DFT results

According to HSE06 on r2SCAN geometries, the recoil ejection of MoF from the surface of ML MoS₂:F (F in place of S, 2.9 per nm²) (MoF with its shared ligands kicked outward normal to the surface, its Mo bonded to 5 surface S atoms and its F atoms making 1 bonds to surface Mo, Mo 1.53 Å under the uppermost atom, 1.40 nm², 0 K) (remark: not checked against measurements) has a frozen-atom removal energy (to take neutral MoF far away with every atom frozen) of 10.78 eV.